First-principles data

Q: What does r²SCAN+U give for Ni$_2$P$_2$O$_7$ (space group C2/m)?
A: The current spin polarization along the optimal direction is 0.0 %, the largest altermagnetic splitting between spin-up and spin-down bands is 0.00 eV and the average altermagnetic spin splitting is 0.000 eV.

Q: What does r²SCAN+rVV10 give for Rb$_2$Se$_2$ (space group P$\bar{6}$2m)?
A: The B$_0$ is 17 GPa.

Task: estimate the AFQMC on cohesion (against r²SCAN+rVV10) result for LiBeN (space group P21/c).
Answer: cohesive energy correction ΔE$_{coh}$ from AFQMC -0.13 eV/atom

Q: What does DFT-r2SCAN give for the (10$\bar{1}$1) surface of sudburyite (PdSb) (space group P6$_3$/mmc)?
A: The surface energy per unit area is 0.76 J m-2.

Task: estimate the DFT-r2SCAN result for CsTl$_4$F$_5$ (space group P4/n).
Answer: magnetic moment per atom 0.00 μ_B/atom

Q: What does PBE0 give for K$_2$LiInF$_6$ (space group R3)?
A: The heat of formation is -2.81 eV/atom.

Q: What does r²SCAN+rVV10 give for CsAgAu2Te2 (space group Cccm)?
A: The heat of formation is -0.41 eV/atom.

Q: What does DFT-r2SCAN give for BeMn$_2$N$_2$ (space group I4/mmm)?
A: The calculated density is 3.54 g/cm³ and the cohesive energy is 4.52 eV/atom.

Task: estimate the r²SCAN0 result for ordered Cs$_{0.6}$Na$_{0.2}$Li$_{0.2}$F (space group Cm).
Answer: calculated VBM–CBM gap 8.86 eV

Task: estimate the PET-MAD result for CsKNiAs2 (space group Cmcm) (temperature: 800).
Answer: linear thermal expansivity α averaged over 300–800 K in MD with a foundation potential 29.7 ×10⁻⁶ K⁻¹ and thermal expansion anisotropy (max − min over the cell axes) from 300 K to 800 K in MD with a universal interatomic potential 8.4 ×10⁻⁶ K⁻¹

Q: What does r²SCAN+U give for BaSrVO$_4$ (space group Cc)?
A: The heat of formation is -2.95 eV/atom.

Task: estimate the r²SCAN+U result for Ca$_2$V$_3$O$_7$ (space group P1).
Answer: mean atomic volume 12.5 Å³ per atom

Q: What does DFT-r2SCAN give for K$_2$V$_4$F$_{13}$ (space group I4/mmm)?
A: The heat of formation is -3.19 eV/atom.

Q: What does r²SCAN+rVV10 give for Cs$_2$NiO$_3$ (space group Cmcm)?
A: The calculated density is 5.62 g/cm³ and the cohesive energy is 3.74 eV/atom.

Q: What does DFT-r2SCAN give for GdNi$_5$H$_3$ (space group P31m)?
A: The calculated density is 8.34 g/cm³, the formation energy with respect to competing phases is 105 meV/atom, the cohesive energy is 4.00 eV/atom and the density of states at the Fermi level is 0.55 per eV per atom.

Task: estimate the r²SCAN+U result for MnF$_2$ (space group Pa$\bar{3}$).
Answer: calculated density 4.28 g/cm³ and formation energy with respect to competing phases 8 meV/atom
Measurements on MnF2 (tetragonal, P42/mnm) find a density of 3980 kg/m³ (298 K).